Simulation summary

compound; space group; case; method; remark; surface formation energy [J/m²]
RuB2; Pmmn; (100) surface, 10.0 Å film; DFT (LDA); doubtful: it includes the strain energy of another functional's geometry; 3.04
Al5NP4 (100); Imm2, #44; 3.7 Å film; PET-OMat-S+D3(BJ) (machine-learned potential); -; 0.90
InAlAs2; P-3m1; (10-10) surface, 10.0 Å film; PBEsol+D3(BJ); doubtful: it includes the strain energy of another functional's geometry; 1.09
C16 FeZr2 (101); -; 10.4 Å film; DFT-r2SCAN; doubtful: it includes the strain energy of another functional's geometry; 1.92
CoNiGeSi; Pmc21; (010) surface, 17.7 Å film; DFT-PBE; -; 1.90
In2PBi; R3m; (11-20) surface, 6.6 Å film; PET-MAD-S 1.6 (machine-learned potential); -; 0.43
B2 CoBe (110); -; 3.6 Å film; rSCAN; doubtful: it includes the strain energy of another functional's geometry; 2.54
KCNS; Pbcm; (010) surface, 9.9 Å film; DFT-r2SCAN; -; 0.21
Cd3Sc (0001); P63/mmc, #194; 9.6 Å film; DFT-r2SCAN; -; 0.88
ordered Sc0.5Al0.5N (010); Pna21, #33; 10.3 Å film; DFT-PBEsol; -; 1.86
IrHfSi2 (110); Pmn21, #31; 9.9 Å film; PET-OMat-S (machine-learned potential); -; 1.35
BNbO4; I41/amd; (110) surface, 8.9 Å film; PW91; doubtful: it includes the strain energy of another functional's geometry; 1.22